DFT results

According to WC, ordered MnMo0.5W0.5PtNi (space group Fmmm) (remark: doubtful: it includes the strain energy of another functional's geometry) has a formation energy per atom of -0.14 eV/atom.